Computed values

Task: estimate the r2SCAN+U result for Ba8Mn13Pd3O40 (space group P2/m).
Answer: energy of formation -2.10 eV per atom

Task: estimate the r2SCAN+rVV10 result for Ba2AgAlS4 (space group P-1).
Answer: energy of formation -1.68 eV per atom

Task: estimate the PBE result for AgF4 (space group Cmce).
Answer: energy of formation -0.78 eV per atom

Q: What does r²SCAN give for Na6Pb3P4S16 (space group R3m)?
A: The energy of formation is -0.84 eV per atom.